r²SCAN gives Y5B (No. 26) (remark: the magnetic order is undecided) a largest atomic moment of 0.41 μB, a magnetisation of 0.21 T, a size of the spin polarisation at Fermi level of 1 % and a lead of parallel spins over the best other order of 0.0 meV per magnetic atom.

r²SCAN gives Ir4As3 (No. 62) a volume of 16.0 Å³/atom.